yttrium aluminum oxide Y3AlO6 (space group Pnma) by HSE06 hybrid DFT → heat of formation -3.55 eV per atom
magnesium molybdenum oxide Mg9Mo3O16 (space group P2) by r²SCAN+U (remark: the magnetic order is undecided) → net spin moment 0.00 Bohr magnetons per atom
Ti3WN4 (space group I-43m) by r2SCAN meta-GGA → theoretical energy band gap 0.00 eV
lutetium gallium telluride Lu4GaTe3 (space group P2/c) by r2SCAN meta-GGA → theoretical energy band gap 0.00 eV
Sc3SbTe3 (space group Pm-3m) by r²SCAN+rVV10 → heat of formation -1.25 eV per atom
Li2Rb3SiAs3 (space group C2/m) by HSE06+D3 → heat of formation -0.67 eV per atom
potassium indium selenide KInSe2 (space group C2/c), (001)-oriented surface, atoms: as cut, against: water by r²SCAN+rVV10 → semilocal ionisation potential IP = E_vac − E_V 5.43 eV, semi-local DFT electron affinity (EA) 3.37 eV
lithium vanadium oxide LiVO3 (space group Pbcn) by r²SCAN+U → atomic volume 11.8 Å^3/atom
intermetallic Pd4Cd3Al (space group P4/mmm) by r2SCAN meta-GGA → atomic volume 16.3 Å^3/atom
Si2O3Cl2 (space group I2_13) by a search for surface states (r²SCAN+rVV10) (remark: may differ on a face or cut of like energy; a learned potential puts a cut that couldn't be used 0.12 J/m² lower) → theoretical portion of the bandgap spanned by surface states 1.44 eV, theoretical extent of occupied surface states into the band gap 1.44 eV, theoretical in-gap extent of unoccupied surface states below the bulk CBM 0.00 eV
KPtGa2 (space group P21/c), (10-1) surface by r²SCAN+rVV10 → surface energy per unit area 0.66 J m⁻²
nickel gallium silicide Ni2GaSi2 (space group I4/mmm), (116)-oriented surface, spin polarization neglected by r2SCAN meta-GGA → work function Φ 4.56 eV
intermetallic Hf6PdAu (space group Pm-3) by r2SCAN meta-GGA → theoretical energy band gap 0.00 eV
Mn4Fe10Hg3 (space group P-4m2) by r2SCAN meta-GGA → D_calc 9.38 g/cm^3, signed distance to the hull of all other phases (positive above) 59 meV atom⁻¹, cohesion energy 3.53 eV per atom, Fermi-level density of states 0.65 per eV per atom
BeHfO3 (space group Pnma) by r2SCAN meta-GGA → G-modulus 120 GPa, Young's modulus 301 GPa
Hf8ZnCd3Ca4O24 (space group P-1), (001)-oriented surface by r2SCAN meta-GGA (remark: on (001), with the saddle 0.42 eV below the gas) → activation barrier E_a for dissociating gaseous H2O on the surface with the exchange-correlation functional employed 0.00 eV
niobium molybdenum nitride Nb7MoN12 (space group Pm) by r2SCAN meta-GGA → theoretical energy band gap 0.00 eV
B6Sb (space group R-3m) by r2SCAN meta-GGA → net spin moment 0.00 Bohr magnetons per atom
Mn3Ba2Rb2TeO12 (space group P-3m1) by r²SCAN+U → net spin moment 0.00 Bohr magnetons per atom
zinc-blende GaSb by r²SCAN+rVV10 → D_calc 5.58 g/cm^3, signed distance to the hull of all other phases (positive above) -204 meV atom⁻¹, cohesion energy 3.11 eV per atom; vs experimental value: density = 5.65 g/cm³ (zinc blende), cohesive energy = 134 kcal/mol (ZnS type, atomization enthalpy at 298 K, thermochemical cycle)
intermetallic ZrTiCo4 (space group F-43m), (111)-oriented surface by r2SCAN meta-GGA → surface energy per unit area 2.53 J m⁻²
SiOSe (space group Pnma) by an optimally tuned hybrid (PBE-based, with a spin-orbit correction) → theoretical E_g,dir − E_g,fund (OT hybrid functional) 0.52 eV
strontium cobalt silicide SrCoSi (space group P4/nmm), elements: metals by DFT (PBEsol) → lowest E_f (antisite pair) 3.28 eV
beta-Al2Te3 (space group P21/c) by r²SCAN+D4 → K_0 16 GPa